First-principles data

| Crystal | Space group | System | Theory | Remark | Double donor level (2+/+) above Ev [eV] | Double donor level (2+/+) below Ec [eV] | Donor level (+/0) above Ev [eV] | Donor level (+/0) below Ec [eV] |
|---|---|---|---|---|---|---|---|---|
| NbLaCa₂O₆ | R3 | oxygen-site vacancy (V_O), 9b site (0.07, 0.67, 0.28) | DD-RSH-CAM | further charges may be stable | 4.35 | 2.33 | 5.07 | 1.61 |